Computed values

Task: estimate the DFT-LDA result for a (1 1 0)-oriented B2 W0.5Mo0.5 surface (space group Pm-3m) (4.4 Å thick film).
Answer: work function 5.05 eV

Q: What does revPBE give for a (1 0 0)-oriented orthorhombic ZnTeO4 surface (space group Pnma) (9.7 Å thick film)?
A: The work function is 5.52 eV.

Q: What does r2SCAN meta-GGA give for a (0 0 1)-oriented C54 TiGe2 surface (10.9 Å thick film)?
A: The work function is 4.16 eV.

Q: What does r2SCAN meta-GGA give for a (1 1 0) slab of tetrataenite (FeNi) (8.7 Å thick film)?
A: The work function is 4.62 eV.

Task: estimate the DFT (PBE) result for a (11-20)-oriented trigonal PtSeTe surface (space group P3m1) (5.9 Å thick film).
Answer: work function 5.04 eV

Task: estimate the DFT (PBE) result for a sheet of GeYSbTe4 (remark: doubtful).
Answer: work function 3.54 eV

Task: estimate the DFT-LDA result for a (1 0 0)-oriented tetragonal RuCuAl4 surface (space group I422) (6.0 Å thick film).
Answer: work function 4.23 eV

Task: estimate the PBE+D3(BJ) result for an ultrathin sheet of monoclinic VSnS2Se2 (space group Pm) (2-layer-thick film) (remark: doubtful).
Answer: work function 5.40 eV

Q: What does DFT-LDA give for a (1 0 0)-oriented orthorhombic TiMo surface (space group Cmmm) (10.9 Å thick film)?
A: The work function is 3.95 eV.

Q: What does revPBE give for a (0 0 1)-oriented NaCl-type YSb surface (12.2 Å thick film)?
A: The work function is 3.79 eV.

Task: estimate the DFT (PBE) result for a (10-10)-oriented hexagonal Be2Cr surface (space group P63/mmc) (10.9 Å thick film) (remark: doubtful).
Answer: work function 4.63 eV

Task: estimate the DFT (PBE) result for a (11-20)-oriented δ-AuSn surface (4.3 Å thick film).
Answer: work function 4.06 eV